DFT results

[DFT (r2SCAN)] orthorhombic YNi2Cu10 in No. 69: interband ε2 (3 eV) = 11, interband ε2 (5 eV) = 4.9
[DFT (r2SCAN)] orthorhombic LiSmSn2 in No. 63: interband ε2 (3 eV) = 17, interband ε2 (5 eV) = 8.1
[DFT (r2SCAN)] hexagonal ruthenium trioxide in No. 182: interband ε2 (0.5 eV) = 85, interband ε2 (0.75 eV) = 59, interband ε2 (1 eV) = 45, interband ε2 (1.25 eV) = 24, interband ε2 (1.5 eV) = 22, interband ε2 (2 eV) = 12
[DFT (r2SCAN)] hexagonal FeNi6Zn2 in No. 189: interband ε2 (3 eV) = 11, interband ε2 (5 eV) = 7.1
[r2SCAN+rVV10] cubic Ag3TiTe4 in No. 215: interband ε2 (3 eV) = 6.3, interband ε2 (5 eV) = 4.4
[DFT (r2SCAN)] tetragonal Sc3NbRu4 in No. 139: interband ε2 (3 eV) = 20, interband ε2 (5 eV) = 14
[DFT (r2SCAN)] cubic CrRh7 in No. 225: interband ε2 (3 eV) = 16, interband ε2 (5 eV) = 5.2
[DFT (r2SCAN)] orthorhombic Ba3Pt3Zn8 in No. 71: interband ε2 (3 eV) = 9.2, interband ε2 (5 eV) = 4.4
[DFT (r2SCAN)] Nb6RuPd in Pm-3: interband ε2 (3 eV) = 19, interband ε2 (5 eV) = 13
[DFT (r2SCAN)] tetragonal Rh3IrGa4 in No. 123: interband ε2 (0.5 eV) = 15, interband ε2 (0.75 eV) = 20, interband ε2 (1 eV) = 22, interband ε2 (1.25 eV) = 21, interband ε2 (1.5 eV) = 16, interband ε2 (2 eV) = 15
[DFT (r2SCAN)] rhombohedral Cr3N2 in No. 167: interband ε2 (0.5 eV) = 58, interband ε2 (0.75 eV) = 37, interband ε2 (1 eV) = 30, interband ε2 (1.25 eV) = 27, interband ε2 (1.5 eV) = 29, interband ε2 (2 eV) = 23
[DFT (r2SCAN)] rhombohedral Sc4Au3Sn in No. 166: interband ε2 (0.5 eV) = 96, interband ε2 (0.75 eV) = 25, interband ε2 (1 eV) = 17, interband ε2 (1.25 eV) = 13, interband ε2 (1.5 eV) = 10, interband ε2 (2 eV) = 9.7
[DFT (r2SCAN)] hexagonal Ti4AuSiN2 in No. 187: interband ε2 (3 eV) = 12, interband ε2 (5 eV) = 9.2
[DFT (r2SCAN)] trigonal FePd2 in No. 164: interband ε2 (3 eV) = 15, interband ε2 (5 eV) = 5.0
[DFT (r2SCAN)] rhombohedral LaMg2CuAu4 in No. 166: interband ε2 (0.5 eV) = 49, interband ε2 (0.75 eV) = 27, interband ε2 (1 eV) = 33, interband ε2 (1.25 eV) = 45, interband ε2 (1.5 eV) = 36, interband ε2 (2 eV) = 15
[DFT (r2SCAN)] tetragonal Er4Co3Ga16 in No. 123: interband ε2 (3 eV) = 24, interband ε2 (5 eV) = 8.6